Simulation summary

| Formula | Space group | Functional | Theoretical electronic band gap [eV] | experiment |
|---|---|---|---|---|
| orthorhombic RaAg2SnSe4 | #23 | HSE06 hybrid DFT | 1.00 | - |
| RbAuUSe3 | Cmcm | HSE06 hybrid DFT | 1.91 | - |
| rhombohedral ScNbMn4 | #160 | r2SCAN meta-GGA | 0.00 | - |
| tetragonal Gd2Au2Sn | #127 | HSE06 hybrid DFT | 0.00 | - |
| Li3NpTi2Se6 | C2/m | r2SCAN meta-GGA | 0.00 | - |
| monoclinic NaCuScTe3 | #11 | r²SCAN+rVV10 | 0.00 | - |
| hexagonal Sr3TaN3 | #176 | r2SCAN meta-GGA | 1.20 | - |
| SrCaI2Br2 | C2/m | HSE06 hybrid DFT | 4.91 | - |
| Cs2KNpF6 | R-3m | HSE06 hybrid DFT | 2.52 | - |
| rhombohedral Ag3TaSe3S | #160 | HSE06 hybrid DFT | 2.49 | - |
| triclinic C14H18O12S2Zn | #2 | r²SCAN+rVV10 | 2.68 | - |
| rhombohedral Sr3SbO6 | #148 | r2SCAN meta-GGA | 0.00 | - |
| rhombohedral NaAmS2 | #166 | HSE06 hybrid DFT | 1.35 | - |
| orthorhombic Pd6Ag5Ga | #71 | r2SCAN meta-GGA | 0.00 | - |
| La3BiO7 | Cmcm | HSE06 hybrid DFT | 2.72 | - |
| chalcopyrite ZnSnAs2 | #122 | HSE06 hybrid DFT | 0.76 | band gap 0.73 eV (chalcopyrite, 300 K) |
| Rb2PdRh2S4 | Fmmm | HSE06 hybrid DFT | 1.21 | - |
| triclinic ReBr2Cl3 | #2 | HSE06 hybrid DFT | 0.36 | - |
| Ag2CdGeS4 | Pmn21 | HSE06 hybrid DFT | 1.76 | Ag2CdGeS4 (orthorhombic, Pna2_1, Pna21): band gap 2.32 eV |
| orthorhombic ScWMo2 | #44 | r2SCAN meta-GGA | 0.00 | - |
| orthorhombic CuPdF5 | #71 | HSE06 hybrid DFT | 1.40 | - |
| Zr2Cr3Si4 | P21/c | r2SCAN meta-GGA | 0.00 | - |
| MgAu2F12 | C2/c | HSE06 hybrid DFT | 4.11 | - |
| tetragonal MgZrMoO6 | #102 | r2SCAN meta-GGA | 2.11 | - |
| Ba3MgRh2O9 | P-3m1 | HSE06 hybrid DFT | 0.00 | - |
| cubic Sr6Ag16N | #229 | r2SCAN meta-GGA | 0.00 | - |
| orthorhombic PSI | #19 | r²SCAN+rVV10 | 2.27 | - |
| LaCo2Al5 | Immm | r2SCAN meta-GGA | 0.00 | - |
| orthorhombic SiSe2 | - | GW (G0W0 from r²SCAN) | 3.49 | SiSe2 (phase not stated): band gap 2.4 eV |
| orthorhombic NiAg2Zn3 | #65 | r2SCAN meta-GGA | 0.00 | - |
| tetragonal TiNb4Ge3 | #140 | r2SCAN meta-GGA | 0.00 | - |
| orthorhombic Al2AmSe4 | #66 | HSE06 hybrid DFT | 2.21 | - |